TiO2(100) (P42/mnm) on BiAlO3(11-20) / r2SCAN+rVV10 with HSE06 band edges / valence band offset Ev(TiO2) − Ev(BiAlO3): -0.12 eV
R-3m MgB9N(0001) on P42/mnm TiO2(101) / r2SCAN+rVV10 with HSE06 band edges / valence band offset Ev(MgB9N) − Ev(TiO2): 1.98 eV / conduction band offset Ec(MgB9N) − Ec(TiO2): 0.96 eV
film of crystalline Ta3NbN4 on a-Al2O3 / r2SCAN with HSE06 band edges (remark: a learned potential made the glass; doubtful) / barrier height ΦBp: 4.039 eV
I41/amd MoB(001) on Fm-3m RaF2(110) / r2SCAN+rVV10 with HSE06 band edges (remark: this method failed a lab check: a barrier's change between two metals on one substrate) / barrier height ΦBn: 2.59 eV / barrier height ΦBp: 5.21 eV
Au(110)/Y3Al5O12(110) stack / r2SCAN+rVV10 / minimum atom–atom distance between film and substrate: 2.09 Å
Sb2Te(0001)/FeGa3(111) stack / r2SCAN+rVV10 / minimum atom–atom distance between film and substrate: 2.47 Å / potential step due to the interface dipole: 0.60 eV
LaAl0.75Lu0.25O3/KTaO3 on LaAl0.75Lu0.25O3(001) / a dielectric-dependent hybrid+SOC / valence band offset Ev(LaAl0.75Lu0.25O3) − Ev(KTaO3): 0.511 eV / theoretical Eg(LaAl0.75Lu0.25O3): 5.942 eV / theoretical Eg(KTaO3): 3.865 eV
film of crystalline VC on a-HfO2, with 2 interfacial O atoms per nm² / r²SCAN (remark: a learned potential made the glass) / workfunction of the detached gate metal: 5.436 eV / ideal work of separation with unrelaxed surfaces: 2.252 J m⁻²
Ba0.5Pb0.5SnO3/SrSnO3, (001) orientation, at the in-plane lattice constant of SrSnO3 / a dielectric-dependent hybrid+SOC / valence band offset Ev(Ba0.5Pb0.5SnO3) − Ev(SrSnO3): 0.622 eV / theoretical Eg(Ba0.5Pb0.5SnO3): 3.112 eV / theoretical Eg(SrSnO3): 4.281 eV
VIr/AlN(0001) stack / r²SCAN / interfacial energy γ: 2.11 J m⁻²
Ga-doped TiSi(111)/Si(001) interface (Ga on Si site), 1.12 × 10¹⁴ atoms per square centimeter / HSE (remark: the reference site may not be converged; an idealized interface; the same calculation in r2SCAN failed its lab check) / interfacial segregation energy (Si bulk reference): -1.13 eV / E_seg (relative to bulk TiSi): -0.77 eV / partition energy ΔE_part (TiSi − Si): -0.36 eV
SiO2(amorphous)/HfO2(largely crystalline) with a layer of 75% Yb–25% In mixed oxide / r2SCAN with HSE06's opening (remark: a learned potential made the glass; 4f levels left out) / theoretical Eg(slab): 4.523 eV